Computed values

r2SCAN+rVV10 predicts that Cs2Sc4O7(10-10) surface in P-31m, trigonal has an ionization potential (IP) of 3.9 eV.

r2SCAN+rVV10 gives MgBe4Se5(210) surface in I-4, tetragonal an ionization potential (IP) of 6.3 eV.